Ag₅Cu₂Al₅ (P3m1, no. 156), +4.5% shear, axes [11̄00] and [112̄0]
functional: TPSS
average DOS within approximately ±0.4 eV of the Fermi level: 0.324 states/eV per atom